Compound  System  Theory  Remark  Result
amorphous SiO2 with 4.1 OH per 100 Å² of surface  MoCl5 adsorbed on a full inhibitor layer of phenol (bound by phenol + OH* → C6H5O* + H2O; 4.1 per nm²), 1.45 nm² supercell, gas pressure 10 Pa  transition-state theory on rev-vdW-DF2//r2SCAN+rVV10  not checked against measurements; one patch of a glass that a learned potential made; the slab has a lower form; with estimated vibrations  log10 of the equilibrium site occupancy (fraction of sites) by the intact molecule at 400 °C, neglecting reactions -9.0
clean (100) facet of Cu  MoCl5 adsorbed on a full inhibitor layer of butanethiol (bound by BuSH → C4H9S* + ½ H2; 5.9 per nm²), less one molecule per cell,, 1.01 nm² supercell, gas pressure 10 Pa  transition-state theory on optB88-vdW//r2SCAN+rVV10  not checked against measurements; it binds more strongly between the inhibitors; the adsorbed precursor is ionized, so this holds only at about one per cell; the reference layer relaxed to a lower form; with estimated vibrations  log10 of the equilibrium site occupancy (fraction of sites) by the intact molecule at 400 °C, neglecting reactions -0.5
bare TiN(100)  bis(acetylacetonato)dicarbonylruthenium adsorbed on a full inhibitor layer of aniline (bound by aniline → C6H6N* + ½ H2; 4.5 per nm²), less one molecule per cell,, 1.78 nm² cell, gas at 10 Pa  transition-state theory on optB88-vdW//r2SCAN+rVV10  not checked against measurements; with estimated vibrations  log10 of the equilibrium site occupancy (fraction of sites) by the intact molecule at 250 °C, neglecting reactions -5.6
clean (0001) facet of Ru  HfCl4 adsorbed on a full inhibitor layer of 1-hexene (bound by BuCHCH2 → C6H11* + ½ H2; 4.4 per nm²), 1.57 nm² supercell, gas pressure 10 Pa  transition-state theory on r2SCAN+rVV10  not checked against measurements; with estimated vibrations  log10 of the equilibrium site occupancy (fraction of sites) by the intact molecule at 250 °C, neglecting reactions -8.6